| Formula | Symmetry | Case | Functional | Remark | Result |
|---|---|---|---|---|---|
| Mo | Im-3m | ordered substitutional alloy with Au occupying 1/16 of the Mo sites, neutral Mo15Au supercell, space group Pm-3m, uniaxial tension along [100], transverse stresses relaxed | r²SCAN | - | lateral strain normal to both the tensile axis and [010] at 12.5% elongation -3.9 %; lateral strain normal to both the tensile axis and [010] at 15% elongation -4.9 % |
| Al3Sc | Pm-3m | L1_2, 8 GPa constant pressure, tensile load along [100], other stress components relaxed, stress and strain referenced to the state under pressure | r²SCAN | past the first instability in r2SCAN | ε_trans along [010] at ε_axial = +32.5% -4.4 %; ε_trans along [010] at ε_axial = +35% -4.8 %; ε_trans along [010] at ε_axial = +37.5% -5.0 %; ε_trans along [010] at ε_axial = +40% -5.2 %; ε_trans along [010] at ε_axial = +42.5% -5.4 %; ε_trans along [010] at ε_axial = +45% -5.5 % |
| Cu | Fm-3m | ordered substitutional alloy with Mg occupying 1/16 of the Cu sites, charge-neutral Cu15Mg supercell (Im-3m) under uniaxial tensile stress along [110] | r²SCAN | - | lateral strain normal to both the tensile axis and [001] at 1% elongation 0.2 %; lateral strain normal to both the tensile axis and [001] at 2.5% elongation 0.5 %; lateral strain normal to both the tensile axis and [001] at 5% elongation 1.0 %; lateral strain normal to both the tensile axis and [001] at 6.2% elongation 1.5 %; lateral strain normal to both the tensile axis and [001] at 7% elongation 1.8 %; lateral strain normal to both the tensile axis and [001] at 7.5% elongation 1.9 % |